Simulation summary

Sm2 Zn17 [P6₃/mmc, #194] / r2SCAN / states at the Fermi level per eV per atom of its element (Sm 5d) 0.74 / states at the Fermi level per eV per atom of its element (Zn 3d) 0.006
Ge3 Si1 Yb4 [Pmm2, #25] / r2SCAN / states at the Fermi level per eV per atom of its element (Yb 5d) 0.61 / states at the Fermi level per eV per atom of its element (Yb 4f) 0.96 / states at the Fermi level per eV per atom of its element (Ge 4s) 0.018 / states at the Fermi level per eV per atom of its element (Ge 4p) 0.22 / states at the Fermi level per eV per atom of its element (Si 3p) 0.21
Au1 La2 Ru1 [Amm2, #38] / r2SCAN / states at the Fermi level per eV per atom of its element (La 5d) 0.55 / states at the Fermi level per eV per atom of its element (La 4f) 0.051 / states at the Fermi level per eV per atom of its element (Ru 4d) 0.22 / states at the Fermi level per eV per atom of its element (Au 5d) 0.031
Co4 Mo1 Ta1 [P3̄m1, #164] / r2SCAN / states at the Fermi level per eV per atom of its element (Ta 5d) 1.17 / states at the Fermi level per eV per atom of its element (Mo 4d) 0.98 / states at the Fermi level per eV per atom of its element (Co 3d) 0.82